[PBEsol ΔSCF on r2SCAN+rVV10 geometries] clean (10-10) surface of wurtzite ZnO, Cl atom (in BCl2; bonded to B, and to Zn of the surface) of reacted BCl3 (split into BCl2 (on O and Zn) and Cl (on Zn)), at a coverage of 0.75/nm² (remark: its lab check passed, but had no case like this; other products may be lower): BE(Cl 2p3/2) relative to E_vac of the surface prior to adsorption (single-line experimental calibration) = 205.89 eV
[PBEsol ΔSCF on r2SCAN+rVV10 geometries] amorphous HfO2 surface with OH at an areal density of 6.7 nm⁻², Cl atom (in Cl4Ta; bonded to Ta; accepting an H bond from O) of the adsorbed product of the step O-H* + TaCl5 → O-TaCl4* + HCl, at a coverage of 0.84/nm² (remark: its lab check passed, but had no case like this; one small patch, and a learned potential made the glass; the product may have lower forms): BE(Cl 2p3/2) relative to E_vac of the surface prior to adsorption (single-line experimental calibration) = 202.73 eV